With a fit to the RPA's screening (on r²SCAN's bands), we obtain for RbAgZrSeS2 [Pnma] a reciprocal screening length of 1.23 Å⁻¹.